## bare, unpassivated (10-10) AlN, surface Al atom (bonded to 3 N, and to N of the adsorbate; 0.1 Å above the adsorbate-free surface's top heavy atom; one of 3 alike) beside reacted ZrCp(NMe2)3 (split into C9H17N2Zr (on Al and N) and C2H6N (on Al)), areal coverage of 0.59 per square nanometer
HSE06 ΔSCF on r2SCAN+rVV10 geometries results
remark: its lab check passed, but had no case like this; other products may be lower
core-level Al 2p3/2 binding-energy shift (relative to the substrate's own line): 0.02 eV

## bare amorphous Al2O3 substrate, surface Al atom (bonded to 5 O; 3.0 Å below the adsorbate-free surface's top heavy atom) beside reacted ZnEt2 (split into C2H5Zn (on O) and C2H5 (on Al)), areal coverage of 0.90 per square nanometer
PBEsol ΔSCF on r2SCAN+rVV10 geometries results
remark: its lab check passed, but had no case like this; one small patch, and a learned potential made the glass; other products may be lower
core-level Al 2p3/2 binding-energy shift (relative to the substrate's own line): 0.00 eV